a mean-field microkinetic model on optB88-vdW//rev-vdW-DF2 (worse than guessing on published processes) gives thermal ALD of Ir on Ir(111) from Ir(C2H4)2Cp, then H2O (doses: 10 Pa for 2 s then 100 Pa for 10 s, with 5 s purges) (remark: this model missed its lab check; the model has no sink for the precursor's carbon, so any that stays limits growth; no growth of Ir, with solid C favoured; that may be false, as this functional puts deposition too far uphill) a net growth per cycle (GPC) of Ir at 100 °C of 0.00 atoms/nm², a net growth per cycle (GPC) of Ir at 200 °C of 0.00 atoms/nm² and a net growth per cycle (GPC) of Ir at 300 °C of 0.00 atoms/nm².